Computed values

We ran r²SCAN on PbPtS$_2$ (space group P4bm) and found that its magnetic moment is 0.00 μB/atom.

When GaTeCl (space group P3m1) is calculated with r2SCAN+rVV10, the calculated band gap is 2.24 eV.

When TmBe$_3$N$_3$ (space group P6$_3$/mmc) is calculated with r²SCAN (remark: 4f moments left out), the magnetic moment is 0.00 μB/atom.

When a (100)-oriented PtSiS surface (space group P2$_1$3) is calculated with r²SCAN, the surface energy is 1.26 J/m2.